Compound & Case & Theory & Ground-state q_Bader(N) [e] & Change in N Bader charge relative to the perfect crystal [e] \\
\hline
beta-Si₃N₄ & Ge on the Si site, charge -2, atom: N with 2 Si at 1.69 Å and 1 Ge at 2.01 Å, 1.8 Å from the defect & r2SCAN meta-GGA & -2.15 & 0.18 \\